Simulation summary

According to HSE06, a (001)-oriented surface of Au2TlRbI4 (space group I222) (8.7 Å slab) has an ionization potential of 6.62 eV.
At the PBEsol level, a (001)-oriented surface of AuCsTeSe2 (space group C2/c) (10.9 Å slab) shows an ionization potential of 4.86 eV.